Computed values

r²SCAN+rVV10 gives an isolated slab with 6 metal-atom layers built from bulk P42/nmc HfO2 in the (001) orientation (-3% biaxially strained bare slab, indexed to a 3.6 × 3.6 × 5.2 Å cell) (remark: not checked against measurements) an average bond distance in metal layer 1 counting inward from the surface (mean of top and bottom) of 2.020 Å, an average bond distance in metal layer 2 counting inward from the surface (mean of top and bottom) of 2.079 Å and an average bond distance in metal layer 3 counting inward from the surface (mean of top and bottom) of 2.096 Å.
r²SCAN+rVV10 gives a substrate-free ZrO2 film with a thickness of 6 cation layers, cut parallel to the (001) plane of the polar Pca21 crystal (polar direction c, 27 Å² surface cell with 1 H⁺ attached to the negative face and 1 F⁻ to the positive face) (remark: not checked against measurements) an average nearest-neighbour bond length in cation plane 1 starting from the polarisation's positive face of 2.076 Å, an average nearest-neighbour bond length in cation plane 2 starting from the polarisation's positive face of 2.158 Å, an average nearest-neighbour bond length in cation plane 3 starting from the polarisation's positive face of 2.149 Å, an average nearest-neighbour bond length in cation plane 4 starting from the polarisation's positive face of 2.150 Å, an average nearest-neighbour bond length in cation plane 5 starting from the polarisation's positive face of 2.148 Å and an average nearest-neighbour bond length in cation plane 6 starting from the polarisation's positive face of 2.110 Å.
r²SCAN+rVV10 gives an isolated slab with 6 metal-atom layers built from bulk P42/nmc Hf0.5Zr0.5O2 in the (110) orientation (hkl relative to a 3.6 Å × 3.6 Å × 5.2 Å cell, alternating Hf and Zr cation planes, each surface covered with 1 H2O per 26 Å² cell) (remark: not checked against measurements; it may have no barrier to the lower form; only metastable) an average bond distance in metal layer 1 counting inward from the surface (mean of top and bottom) of 2.123 Å, an average bond distance in metal layer 2 counting inward from the surface (mean of top and bottom) of 2.158 Å and an average bond distance in metal layer 3 counting inward from the surface (mean of top and bottom) of 2.141 Å.